According to r²SCAN, the InTi3(100) surface [#139] (4.0 Å slab) has a work function of 3.69 eV.
According to r2SCAN+SOC, the (001) surface of Pt3Si [Pnma] (13.8 Å film) has a work function of 5.09 eV.
At the HSE level, a thin (001)-oriented layer of IrNb (approx. thickness 10 Å, Hf instead of the outermost Nb) shows a work function of 4.12 eV.
At the TM level, a freestanding sheet of ScGeTe3 [#11] (1L) shows a work function of 5.28 eV.
According to rVV10, a freestanding sheet of Mn3RhTe8 [#166] (number of layers: 2) has a work function of 4.90 eV.
According to GGA-PBEsol, the PtRu3GeSi3(110) surface [#99] (4.2 Å slab) has a work function of 4.99 eV.
According to GGA-PBEsol, the B19 AuTi(100) surface (4.6 Å slab) has a work function of 4.47 eV.
According to GGA-PBEsol, the CoYSi(100) surface [#129] (3.9 Å slab) has a work function of 3.33 eV.
According to MVS, the (100) surface of PdAg8 [I4/mmm] (8.6 Å film) has a work function of 3.99 eV.
According to GGA-PBEsol, the Fe2HfGe(110) surface [#225] (8.4 Å slab) has a work function of 4.30 eV.
According to rMS-RPBEl, the InNb8(110) surface [#139] (6.9 Å slab) has a work function of 4.38 eV.
At the HISS level, a freestanding sheet of TaHfSe2Te2 [#12] (1L) (remark: doubtful) shows a work function of 4.85 eV.